First-principles data

According to r²SCAN, F₈Ga₂InTl (P3̄m1, trigonal) has an electron eff. mass (ab plane) of 0.77 m_e and a c-axis electron effective mass of 0.86 m_e.
At the r²SCAN level, ZrTiZnN (Cmcm) shows a shortest Ti–N bond length of 2.10 Å, a shortest Zr–N bond length of 2.25 Å and a nearest-neighbour spacing d(Zn–Zn) of 2.49 Å.